DFT results

| compound | case | theory | remark | result |
|---|---|---|---|---|
| AlHCl(a) → AlH(a) + Cl(a) on IrAl(110)-Al/Ir | - | harmonic transition-state theory on rev-vdW-DF2 | this method missed its lab check on barriers | log10 of the backward rate constant in site⁻¹ s⁻¹ at 300 °C and unit coverages 11.6 |
| SiF2I(ads) → SiFI(ads) + F(ads) on Ni-terminated δ-Ni2Si(100) (axes b < a < c) | - | harmonic transition-state theory on r2SCAN+rVV10//rev-vdW-DF2 | the same calculation in rev-vdW-DF2 missed its lab check on barriers; an adsorbate has partly split | log10 of the backward rate constant in site⁻¹ s⁻¹ at 300 °C and unit coverages 6.0 |
| Ru(10-15)-mediated conversion of Ru(cyclo[C(CH2CH2)CHCHCHCHCH])(1,3-CHD)* to Ru(1,3-CHD)* and cyclo[C(CH2CH2)CHCHCHCHCH]* | chd: 1,3-cyclohexadiene | harmonic transition-state theory on optB88-vdW//rev-vdW-DF2 | the same calculation in rev-vdW-DF2 missed its lab check on barriers; no saddle, and the path may rise further | log10 of the backward rate constant in site⁻¹ s⁻¹ at 300 °C and unit coverages 3.8 |
| reaction N2* → 2 N* on Si-terminated hexagonal MoSi2(10-11) | - | harmonic transition-state theory on r2SCAN+rVV10//rev-vdW-DF2 | the same calculation in rev-vdW-DF2 missed its lab check on barriers | log10 of the backward rate constant in site⁻¹ s⁻¹ at 300 °C and unit coverages -0.3; log₁₀ of the surface reaction probability per collision from the gas phase at 300 °C -8.7 |
| Mo(NH)(ad) → MoN(ad) + H(ad) on β-Mo2N(001) (Mo/N-terminated) | - | harmonic transition-state theory on optB88-vdW//rev-vdW-DF2 | the same calculation in rev-vdW-DF2 missed its lab check on barriers | log10 of the backward rate constant in site⁻¹ s⁻¹ at 300 °C and unit coverages 3.3 |
| CHCHCCHC_ad → CHCCCHC_ad + H_ad on TiSi2(021) (C49 phase, Si termination, axes b > c > a) | - | harmonic transition-state theory on optB88-vdW//rev-vdW-DF2 | the same calculation in rev-vdW-DF2 missed its lab check on barriers; the surface itself rearranges; the saddle has no imaginary mode on a rigid slab | log10 of the backward rate constant in site⁻¹ s⁻¹ at 300 °C and unit coverages 2.3 |
| the reaction AlHF* → AlF* + H* on Al/Co-terminated CoAl(110) | - | harmonic transition-state theory on r2SCAN+rVV10//rev-vdW-DF2 | the same calculation in rev-vdW-DF2 missed its lab check on barriers; the slab's lower magnetic state isn't used | log10 of the backward rate constant in site⁻¹ s⁻¹ at 300 °C and unit coverages 11.9 |
| the reaction AlI2* → AlI* + I* on Al-terminated Al3Ta(110) | - | harmonic transition-state theory on RPBE//rev-vdW-DF2 | the surface itself rearranges | log10 of the backward rate constant in site⁻¹ s⁻¹ at 300 °C and unit coverages 12.5 |
| SiHCl3(a) → SiCl3(a) + H(a) on CoSi2(110)-Co/Si | - | harmonic transition-state theory on RPBE//rev-vdW-DF2 | it probably has a faster way to split; no saddle was found on the path | log10 of the backward rate constant in site⁻¹ s⁻¹ at 300 °C and unit coverages 8.3; log₁₀ of the surface reaction probability per collision from the gas phase at 300 °C -5.5 |
| H2O2* dissociation to OOH* + H* at the (111) surface of rhodium | - | harmonic transition-state theory on rev-vdW-DF2 | this method missed its lab check on barriers; a bond is so stretched that an adsorbate may be little more than its pieces; only an estimate, as no saddle converged; further bonds break past the saddle | log10 of the backward rate constant in site⁻¹ s⁻¹ at 300 °C and unit coverages 5.6 |
| the reaction SiH2OCH(CH2N(CH3)2)(CH3)* → SiHOCH(CH2N(CH3)2)(CH3)* + H* on Ni(111) | - | harmonic transition-state theory on optB88-vdW//rev-vdW-DF2 | the same calculation in rev-vdW-DF2 missed its lab check on barriers | log10 of the backward rate constant in site⁻¹ s⁻¹ at 300 °C and unit coverages 9.6 |
| Ti(N(CH3)2)2Cl2* + AlI3* → Ti(N(CH3)2)2Cl* + AlClI3* on the Al-terminated Al3Ti(110) surface | - | harmonic transition-state theory on r2SCAN+rVV10//rev-vdW-DF2 | the same calculation in rev-vdW-DF2 missed its lab check on barriers; a bond is so stretched that an adsorbate may be little more than its pieces; may include the slab's own magnetism; the program warned about an electronic state; only an estimate, as no saddle converged; further bonds break past the saddle | log10 of the backward rate constant in site⁻¹ s⁻¹ at 300 °C and unit coverages 6.7 |